formula, space group, case, functional, formation energy [eV]
MoNiPt, Imm2, "neutral Pt on the Ni site, 27-atom cell, from the pure elements", SevenNet-0 (machine-learned potential), -0.10